{"formula": "rutile SnO2", "sg": "P42/mnm", "case": "Y on Sn's site, charge 0, spin 1/2, about Cs symmetry, nucleus: O with 3 Sn at 2.06 to 2.10 Å, 2.84 Å from the atom with the most spin, mean of 2 alike", "xc": "HSE06", "¹⁷O principal hyperfine coupling constant (smallest in magnitude) [MHz]": 2.08, "oxygen-17 hyperfine interaction tensor eigenvalue with the middle absolute value [MHz]": 2.37, "¹⁷O HFC principal value Aii (greatest in magnitude) [MHz]": -11.9, "core-polarization contribution to the ¹⁷O isotropic hyperfine coupling constant [MHz]": 3.67}
{"formula": "SiGe (F-43m) with V on 6.25% of the Ge sites (1.5×10²¹ cm⁻³)", "case": "ordered alloy, periodic array of neutral dopants, at the undoped r2SCAN lattice, no spin-orbit coupling", "xc": "HSE06 on r²SCAN geometries", "remark": "not checked against measurements; its carriers are neither clearly free nor bound; the valence band edge is ill-defined", "mean position of the minority-spin V d resonance in the conduction band with respect to the valence band top [eV]": 2.21, "bottom of the V d level in the conduction band in the minority-spin channel, referenced to the valence band maximum [eV]": 2.05, "top of the minority-spin-channel V d band inside the conduction band, referenced to the VBM [eV]": 2.28, "occupancy of the minority-spin V d resonance in the conduction band [%]": 0.0, "V character of the minority-spin V d resonance in the conduction band [%]": 38}
{"formula": "bare Cu(100)", "case": "N atom (bonded to 2 H and C, and to Cu of the surface) of intact adsorbed aniline, coverage 0.99 per nm²", "xc": "RPBE ΔSCF on r²SCAN+rVV10 geometries", "remark": "not checked against measurements", "core-level N 1s binding-energy shift (relative to N bonded to 2 H and C in gaseous aniline, after adding the adsorbate-free surface's work function) [eV]": -0.33}
{"formula": "the gas-phase abstraction ScBr3 + GeH3 → ScBr2 + GeH3Br", "xc": "PW6B95-D3(BJ)//ωB97X-D3(BJ)", "remark": "the same calculation in ωB97M-V missed its lab check on transition metals' reaction enthalpies", "H(products) − H(reactants) at 298 K [kJ mol⁻¹]": 72.5}
{"formula": "product complex for the gas-phase ligand-exchange reaction InF3 + TiCl4 → InClF2 + TiCl3F", "case": "singlet", "xc": "ωB97X-D3(BJ)", "titanium–fluorine distance for the bond that the reaction forms [angstrom]": 1.73, "Mayer bond order of the Ti–F bond formed in the reaction": 1.08}
{"formula": "bare wurtzite ZnO(10-10)", "case": "surface O atom (bonded to 3 Zn, and to Al of the adsorbate; 0.1 Å above the adsorbate-free surface's top heavy atom; O-Zn 2.00 to 2.12 Å, O-adsorbate Al 1.81 Å) beside the adsorbed product of the step AlMe2(OiPr) → AlMe(OiPr)* + Me*, coverage 0.75 per nm²", "xc": "r²SCAN on r²SCAN+rVV10 geometries", "remark": "the product may have lower forms", "ground-state Bader charge of O [e]": -1.43, "Bader charge on O in the core-hole state, including the charge of the hole [e]": -0.88}
{"formula": "ordered Ga0.5Al0.5Sb", "sg": "P-4m2", "case": "Mg interstitial, an ordered alloy", "xc": "r²SCAN+rVV10 with HSE06 band edges", "remark": "a further charge may be stable; a lower state may be missing", "most positive stable charge state [e]": 2}
{"formula": "amorphous InGaZnO4 (cooled at 3 K/ps)", "case": "O atom (bonded to 1 In and 2 Ga; 2.95 Å from the defect) at an O vacancy holding one H (charge +1; as H on metal; the missing O was bonded to 1 In, 1 Ga and 1 Zn; nearest metals Ga at 1.9 Å, Zn at 1.9 Å, In at 2.2 Å, Ga at 3.5 Å and Ga at 3.5 Å)", "xc": "r²SCAN", "remark": "not checked against measurements; a learned potential made the glass; without the cell's charged background, about 0.2 eV higher per unit of positive charge; with the core hole its sign may differ", "O 1s BE shift (initial state only) vs. mean O BE of the defect-free film [eV]": 0.60, "ΔEB(O 1s, initial state) with respect to the same site in the defect-free cell [eV]": 0.10}